crystal	system	functional	remark	only stable charge state within the gap of amorphous In3GaZn2O8 [e]
O interstitial near the amorphous HfO2/amorphous In3GaZn2O8 interface	interface 2, 0.3 Å into a-In3GaZn2O8, bonds to 1 Hf + 1 In + 1 O (q = 0) and to 2 Hf + 1 In (q = -2)	DFT-r2SCAN	one site in one model; shallow levels aren't counted	0.00